First-principles data

crystal, symmetry, case, theory, remark, result
Ag3FBr2, "P-3m1, no. 164", -, DFT-PBE, doubtful: the gap is so narrow that the bands may be crossed or inverted, calculated minimum direct band gap 0.202 eV
Ti2MnOs, Fm-3m, at 6 GPa, revPBE, -, DOS within ~0.2 eV of E_F 0.659 states/eV per atom; average Fermi velocity 4.360 10⁵ m/s; spin polarization near E_F -21.69 %; largest on-site spin moment 0.583 μB
In2BAs3, "P3m1, no. 156", ε_biax = +1% in the (0001) plane, DFT-PBE, -, out-of-plane strain ε_⊥ for the (0001) orientation -0.487 %
Zr3Sn3N8, "R-3m, no. 166", -, DFT-PBEsol, -, density ρ 6.574 g/cm³; average nearest-neighbor distance ⟨d_NN⟩ 2.111 angstrom; cell parameter a 6.405 angstrom; unit cell dimension c 15.82 angstrom; average Sn-site bond length (6 nearest neighbors) 2.203 angstrom